Simulation summary

According to vdW-DF3-opt2, the point defect Rh_Ti (11-fold site) in omega-titanium (1 in 36) has a density of states within about 0.4 eV of the Fermi level of 1.259 states/eV per atom.
According to SG4, the neutral point defect V_Ga in Ag1 Ga1 Pt2 [P4/mmm, no. 123] (32-atom cell) has a density of states within about 0.4 eV of the Fermi level of 0.298 states/eV per atom.